{"formula": "OH/H-terminated Si(100)-(2×1) (one of each per dimer, all OH on the same side of the dimer row)", "case": "reaction O-H* + SiCl4 → O-SiCl3* + HCl (first ligand exchange), slab area 1.18 nm² per cell", "xc": "transition-state theory on r²SCAN+rVV10", "remark": "this method missed its lab check on barriers", "log10 of the rate constant of crossing the barrier in s⁻¹ (from the adsorbed state, 300 °C)": 6.8, "log10 of the rate constant of crossing the barrier in s⁻¹ (from the adsorbed state, 400 °C)": 7.5}